rev-vdW-DF2 predicts that PtP (R3̄m, #166) has a density of states within about 0.2 eV of the Fermi level of 0.562 states/eV per atom and a mean Fermi velocity of 5.876 10⁵ m/s.